Calculated properties

compound & symmetry & case & theory & remark & result \\
\hline
orthorhombic gold trisulfide (010) & No. 43 & 10.8 Å film & PBE+D3 & - & ionization energy 5.1 eV \\
cubic ZrPtSn & No. 216 & - & HSE & - & theoretical band gap E$_{g}$ 1.3 eV \\
orthorhombic Ti$_{4}$PdPt$_{3}$Sn$_{2}$Si$_{2}$ & No. 35 & - & rVV10 & doubtful: it includes the strain energy of another functional's geometry & formation energy -0.7 eV atom⁻¹ \\
hexagonal CaCdPb & No. 189 & Sc-for-Ca substitution (Sc$_{Ca}$), 11.1% Sc & LDA & - & electronic density of states near the Fermi level (within about 0.4 eV) 0.271 states/eV per atom \\
rhombohedral ordered Mg$_{0.25}$Cd$_{0.5}$Zn$_{0.25}$O & No. 160 & neutral Cd-on-Zn antisite (Cd$_{Zn}$), 32-atom cell & LAK & - & theoretical widest band gap in the vicinity of the Fermi level 0.828 eV; theoretical E$_{gap}$ (HOMO-LUMO) 0.828 eV \\
Sn2SSe3 & Pm & - & PBE+D3(BJ) & - & average volume per atom 25 Å3/atom \\
YSbO4 & P2/c & - & GGA-PBE & - & average volume per atom 13 Å3/atom \\
ordered MoS$_{0.25}$Se$_{0.25}$Te$_{1.5}$ & - & 2D form & GGA-PBE & doubtful & electron work function 4.7 eV \\